First-principles data

Q: What does transition-state theory on rev-vdW-DF2//r2SCAN+rVV10 (no better than guessing on published processes) give for the initial uptake of tricarbonyl(trimethylenemethane)ruthenium after the inhibitor N,N-dimethylaniline (100 Pa; a full layer wherever it stays) on pair of bare Ru(0001) and, as its reference, amorphous SiO2 with 4.1 OH/nm² (p_precursor = 10 Pa) (remark: this method missed its lab check on sticking probabilities; first steps on ideal surfaces, not a film's selectivity; one patch of a glass that a learned potential made; the reference surface relaxed to a lower form; the slab has a lower form; this approach missed its lab check on selectivity; uptake on Ru(0001) is rough)?
A: The log10 of the relative uptake rate on Ru(0001) versus SiO2 at 150 °C is -8.1.